* VWRhPt (Pmmm): WC computed VBM–CBM gap 0.00 eV
* antiperovskite Co3ZnC: HSEsol computed VBM–CBM gap 0.00 eV
* MgHg3ZnTe5 (R3m, no. 160), +2.4% uniaxial deformation along [11-20]: r2SCAN meta-GGA (remark: doubtful: the gap is so narrow that the bands may be crossed or inverted) computed VBM–CBM gap 0.07 eV
* SrCa2N2 (P-3m1): N12-SX computed VBM–CBM gap 2.63 eV